DFT results

- CsLi2TeI (space group I4mm): hybrid DFT (HSE06) calculated band gap 3.63 eV
- Ba2CuSnS5 (space group Cmc21, orthorhombic): r2SCAN+rVV10 magnetic moment per atom 0.00 Bohr magnetons per atom
- MgRuGe (space group P4/nmm), 99Ru Mössbauer spectrum: DFT (r2SCAN) Ru isomer shift relative to Ru metal -0.44 mm/s, quadrupole coupling eQV_zz at the Ru site 0.45 mm/s, EFG Vzz (Ru) 5.80 ×10²¹ V/m², η of the EFG at Ru 0.00
- PCl3 (space group Pnma, orthorhombic): r2SCAN+rVV10 shifted to the HSE06 gap refractive index along the a axis at 589 nm 1.76, refractive index along the b axis at 589 nm 1.91, n (E ∥ c, λ = 589 nm) 1.91
- K2SnAs2O6 (space group P-3m1): DFT (r2SCAN) VB1–VB2 splitting 0.00 eV
- Hf2CoGe2 (space group C2/m): DFT (r2SCAN) real part ε1 of the complex permittivity for 633 nm light 4.9, absorptive part ε2 of the complex permittivity for 633 nm light 21
- Ta6Mn5Fe (space group Immm, orthorhombic): DFT (r2SCAN) K0 246 GPa
- Cs3Sr2CaCl9 (space group P-3m1, trigonal): DFT (r2SCAN) r2SCAN gap without SOC 5.95 eV
- CuN4H12I4 (space group C2/m, monoclinic): r2SCAN+rVV10 C46 -0.6 GPa
- Sc6AgZn5 (space group Cmmm, orthorhombic): DFT (r2SCAN) shortest Sc–Zn bond length 2.87 Å, shortest Sc–Ag bond length 2.91 Å
- Bi6ZnO4(AsO4)4 (space group P1, triclinic): r2SCAN + SOC r2SCAN-calculated gap including spin-orbit effects 3.37 eV
- MnSi2 (space group I4/mmm, tetragonal): DFT (r2SCAN) closest Si–Si contact distance 2.37 Å, shortest Mn–Si bond length 2.46 Å